* Fe2Zn5 (P3m1): a learned potential, on slabs that it relaxed and DFT didn't weighted surface energy ⟨γ⟩ from the Wulff construction (slabs optimised with an ML potential, not with DFT) 1.45 J m⁻², fractional contribution of the dominant facet family to the Wulff surface area, using MLFF-relaxed rather than DFT-relaxed slabs 41 %, Wulff shape flatness (MLIP-relaxed slabs, no DFT relaxation) 1.025, Wulff shape elongation (MLIP-relaxed slabs, no DFT relaxation) 1, sphericity Ψ of the Wulff construction from slabs optimized with a machine-learned interatomic potential and not with DFT 0.94